Calculations on SnPo (space group P-3m1) with HSE06 with spin-orbit coupling yield a HSE06+SOC band gap of 0.14 eV, a signed inversion gap at the HSE06 level (positive if normal, negative if inverted) of -0.38 eV and a topological gap (HSE06) of 0.14 eV.